{"compound": "BaRh2GeP", "system": "thin film exposing the (100) face, approximately 8 Å thick, with Ru on the outermost Rh sites", "method": "GAM", "near-Fermi-level density of states (DOS, window half-width ≈ 0.2 eV) [states/eV per atom]": 0.578}
{"compound": "YAlSi", "system": "thin film exposing the (110) face, roughly 7 angstroms thick, using the ordered phase's crystallographic axes, outermost aluminum atoms replaced by indium", "method": "HSE06", "near-Fermi-level density of states (DOS, window half-width ≈ 0.2 eV) [states/eV per atom]": 0.367}
{"compound": "VCo2NiSi5", "space_group": "P3m1, #156", "system": "(11-20) slab, 7.5 Å thick film", "method": "vdW-DF-C09", "near-Fermi-level density of states (DOS, window half-width ≈ 0.2 eV) [states/eV per atom]": 0.510}
{"compound": "V2Mo5", "space_group": "C2/m, #12", "system": "(001) slab, 6.8 Å thick film", "method": "PBEsol", "near-Fermi-level density of states (DOS, window half-width ≈ 0.2 eV) [states/eV per atom]": 1.034}
{"compound": "Y3Zn2Ga", "system": "thin film exposing the (110) face, approximately 8 Å thick, with In on the outermost Ga sites", "method": "PBEsol", "near-Fermi-level density of states (DOS, window half-width ≈ 0.2 eV) [states/eV per atom]": 0.817}
{"compound": "TaNb2CrN2", "space_group": "P4/nmm", "system": "(100) surface, 4.6 Å film", "method": "r2SCAN", "near-Fermi-level density of states (DOS, window half-width ≈ 0.2 eV) [states/eV per atom]": 0.674}
{"compound": "TaNbMo2", "space_group": "Cmm2, #35", "system": "(010) slab, 9.2 Å thick film", "method": "PBEsol", "near-Fermi-level density of states (DOS, window half-width ≈ 0.2 eV) [states/eV per atom]": 0.862}
{"compound": "BaAu2BiSb", "space_group": "P4/nmm, #129", "system": "(100) slab, 7.4 Å thick film", "method": "LDA", "near-Fermi-level density of states (DOS, window half-width ≈ 0.2 eV) [states/eV per atom]": 0.397}
{"compound": "YMnC2", "space_group": "P63/mmc, #194", "method": "PBEsol", "near-Fermi-level density of states (DOS, window half-width ≈ 0.2 eV) [states/eV per atom]": 0.529, "spin polarization near the Fermi level [%]": 8.67, "Hill-averaged shear modulus G_H [GPa]": 117.2, "E_Hill [GPa]": 283.7, "single-crystal elastic constant C11 [GPa]": 270.6, "single-crystal elastic constant C12 [GPa]": 67.49}
{"compound": "Au2AgAl", "space_group": "P4/mmm, #123", "system": "(110) slab, 6.6 Å thick film", "method": "HSE06", "remark": "doubtful", "near-Fermi-level density of states (DOS, window half-width ≈ 0.2 eV) [states/eV per atom]": 0.235}
{"compound": "SrCoGe2", "space_group": "R-3m", "system": "(11-20) surface, 4.0 Å film", "method": "vdW-DF-cx", "remark": "doubtful: the average over energy may be far from the value at the Fermi level itself, and can even change the other way", "near-Fermi-level density of states (DOS, window half-width ≈ 0.2 eV) [states/eV per atom]": 0.967}
{"compound": "YNiSiN", "space_group": "P4/nmm", "method": "r2SCAN", "near-Fermi-level density of states (DOS, window half-width ≈ 0.2 eV) [states/eV per atom]": 0.362}